reaction Ru(C6H6)(tmm)(g) + 10/3 HCHO(g) → Ru(s) + 5 C2H2(g) + 10/3 CO(g) + 13/3 H2(g), tmm: trimethylenemethane / optB88-vdW//rev-vdW-DF2 (remark: this method missed its lab check, putting depositions too far uphill) / electronic reaction energy 11.17 eV / reaction free energy with each gas at 1 bar (200 °C) 4.05 eV / reaction free energy with each gas at 1 bar (300 °C) 2.82 eV / reaction free energy with each gas at 1 bar (400 °C) 1.57 eV